DFT results

Within DFT (r2SCAN), 193Ir Mössbauer spectroscopy of Zr2Ir3Si4 [#64] is found to have a site-averaged isomer shift δIS (rel. to Ir metal) of 0.31 mm/s.
Within DFT (r2SCAN), the 193Ir Mössbauer spectrum of Sc3Ir4Zn [R-3m] is found to have a site-averaged isomer shift δIS (rel. to Ir metal) of 0.50 mm/s.
Within DFT (r2SCAN), the 193Ir Mössbauer spectrum of Sr2Ir4ZnGa3 [P-4m2] is found to have a site-averaged isomer shift δIS (rel. to Ir metal) of 0.40 mm/s.
The 193Ir Mössbauer spectrum of Ti5Ir4Cu [P4/mmm] was studied in DFT (r2SCAN), where its site-averaged isomer shift δIS (rel. to Ir metal) equals 1.50 mm/s.